monoclinic Ga₃PAsSb (space group Cm, monoclinic)
functional: PBE
average nearest-neighbor distance at the 4-coordinate Ga site: 2.527 Å